{"compound": "Br₈Cs₃TlZn₂", "space_group": "P3̄m1", "method": "r2SCAN+rVV10", "E_above_hull [meV atom⁻¹]": 49, "atomisation energy per atom [eV atom⁻¹]": 2.89, "ρ [g/cm^3]": 4.29, "energy of formation including the spin-orbit interaction [eV atom⁻¹]": -1.452}